Simulation summary

Calculations on an atomically thin sheet of monoclinic SnH₂F₂ (P2₁) (1 monolayer) with HSE06+D3(BJ) yield a calculated direct gap Eg,dir of 5.804 eV.
With vdW-DF2, we obtain for Sb replacing Ta (site 4 of 4) in a sheet of WTa₄Se₁₀ (substitution level 1/8) a work function φ of 5.7 eV.
Calculations on neutral Al on the P site in rhombohedral ordered Ga₀.₄Al₀.₆P₀.₂As₀.₈ (R3m) (70-atom host supercell, chemical potentials taken from the elemental phases) with r2SCAN+D3(BJ)-ATM yield an energy of formation of 3.3 eV.
With HSE, we obtain for the hexagonal GaPd₂Sc(11-20) surface (P6₃/mmc) (thickness t = 10.6 Å) a calculated band gap of 0.0 eV.
With MACE-MPA-0 (machine-learned potential), we obtain for cubic Al₄CdMnO₈ (F-43m) a bulk modulus B0 of 175 GPa.
Calculations on orthorhombic ZnMgCdO₃ (Cmc2₁) with PBEsol+D3 yield a calculated band gap of 0.9 eV.
Calculations on hexagonal Zn₆AgPd₂ (P-62m) with vdW-DF-C09 yield a D(E) averaged from about 0.2 eV below to about 0.2 eV above EF of 0.286 states/eV per atom.
Calculations on the Ruddlesden-Popper Fe₂Sr₃O₆(101) surface (thickness t = 7.5 Å) with r²SCAN (remark: not the ground state) yield a magnetic moment per atom of 0.9 Bohr magnetons per atom.
With GGA-PBEsol, we obtain for a neutral Cl vacancy in a sheet of LuHCl (24-atom cell, from the pure elements) an energy of formation of 4.2 eV.
Calculations on orthorhombic Co₂RhSc₃Ge₃ (Amm2) with HISS yield a calculated band gap of 0.0 eV.
Calculations on a neutral H vacancy (site 2 of 2) in monoclinic CsH₄AlO₂F₄ (C2/c) (24-atom supercell) with HSE yield a calculated largest energy gap near the Fermi level of 4.920 eV, a calculated gap between the highest occupied and lowest unoccupied levels of 3.529 eV and a net magnetic moment of the simulation cell (spin only) of 1 Bohr magnetons.
Calculations on Hf replacing Sc in wolframite-type scandium niobate (substitution level 1/4) with DFT-LDA yield a net magnetic moment of the simulation cell (spin only) of 0.949 Bohr magnetons and a max. atomic spin moment ms of 0.432 Bohr magnetons.